First-principles data

| Crystal | Symmetry | Case | Functional | Result |
|---|---|---|---|---|
| Sn3In5Au4 | Fmm2 | neutral point defect V_In (site 1 of 3), 24-atom cell | TPSS | density of states within about 0.4 eV of the Fermi level 0.367 states/eV per atom |
| Al2CuO4 | Fd-3m | point defect Cl_O, 3.12% Cl | PBEsol | density of states within about 0.4 eV of the Fermi level 0.472 states/eV per atom; spin polarisation near the Fermi level -67.34 %; net spin moment of the cell 7 μB; largest spin moment on one atom 0.596 μB |
| Pd3NaGe2 | Imma | point defect Pt_Pd (site 2 of 2), 1 in 18 | HSE06 | density of states within about 0.4 eV of the Fermi level 0.174 states/eV per atom |
| Ru3Ca2O8 | C2/m | - | PBEsol | density of states within about 0.4 eV of the Fermi level 0.624 states/eV per atom; spin polarisation near the Fermi level -13.63 %; largest spin moment on one atom 0.327 μB |